Simulation summary

With r²SCAN+rVV10, we obtain for monoclinic Pb₂CdO₂Cl₂ [C2/m] a V/N of 21 A^3/atom.
With DFT (r2SCAN), we obtain for rhombohedral Ti₂TaO [R3̄m] a total magnetic moment per atom of 0.0 μ_B/atom.